tetragonal Mg3TaIr4 in P4/mmm
functional: HSE06
DOS within ~0.4 eV of E_F: 0.189 states/eV per atom

monoclinic NbW3Se5Te3 in Cm, neutral selenium vacancy (site 1 of 5), 24-atom cell
functional: r²SCAN+SOC
DOS within ~0.4 eV of E_F: 0.262 states/eV per atom